| compound | space group | method | remark | formation enthalpy [eV/atom] |
|---|---|---|---|---|
| lead titanium tin selenide (PbTi2SnSe6) | P4/mmm | PBE | - | -0.5 |
| yttrium scandium gallium nitride (YSc2Ga2N5) | R-3m | PBE | doubtful: it includes the strain energy of another functional's geometry | -1.0 |
| barium titanium niobium oxide (Ba2TiNbO6) | Fm-3m | PBEsol | - | -3.1 |
| MgHgBe3S5 | R3m | PBEsol | - | -0.9 |